Task: estimate the PET-MAD corrected by r²SCAN, by classical dynamics result for monoclinic GaLi3S4Zn (Pc) (element: Li, temperature: 600, vacancies: 2).
Answer: log₁₀ D_tr of Li (or upper bound) at 600 K for a vacancy fraction of 2% on its sublattice (classical MD, DFT-corrected potential) -5.46 cm²/s, log₁₀ of the 600 K Li ionic conductivity σ (Li vacancy fraction 2%, may be an upper limit) -0.41 log₁₀ of S/cm and activation energy of lithium self-diffusion with 2% vacancies on the lithium sublattice from molecular dynamics with a DFT-corrected interatomic potential 0.29 eV

Task: estimate the PET-MAD corrected by r²SCAN, by classical dynamics result for triclinic Li2TeO4 (lithium tellurate) (P-1) (element: Li, temperature: 600, vacancies: 2).
Answer: log₁₀ D_tr of Li (or upper bound) at 600 K for a vacancy fraction of 2% on its sublattice (classical MD, DFT-corrected potential) -6.51 cm²/s, log₁₀ of the 600 K Li ionic conductivity σ (Li vacancy fraction 2%, may be an upper limit) -1.49 log₁₀ of S/cm and activation energy of lithium self-diffusion with 2% vacancies on the lithium sublattice from molecular dynamics with a DFT-corrected interatomic potential 0.27 eV